- adsorbate-free Ru(0001) surface, ordered monolayer of the alcohol C8H18O (R-OH → RO* + ½ H2, R = octyl), 3.97 × 10¹⁴ molecules/cm², 1 per cell: rev-vdW-DF2 count of tail torsion angles in the gauche state 0 per cell, avg. no. of bonds to substrate 3 per molecule, average O(molecule)–Ru(surface) bond distance 2.18 Å
- cubic diamond (C), Zn$_{C}$ center, ground-state structure at each charge state q: DD-r²SCAN algebraically smallest eigenvalue of P$_{ij}$, the elastic dipole tensor, in the -1 charge state with E$_{F}$ at the valence-band edge (positive if the crystal expands) 21.7 eV, elastic dipole tensor, middle principal component, q = -1, E$_{F}$ at VBM, positive if the defect expands the lattice 34.0 eV, largest elastic dipole eigenvalue at charge -1, Fermi energy at the valence-band maximum (positive if the lattice expands) 34.0 eV